δ-lithium aluminate(110) (film thickness 5.5 Å) was studied in PBEsol+D3(BJ), where its electron affinity equals 2.05 eV.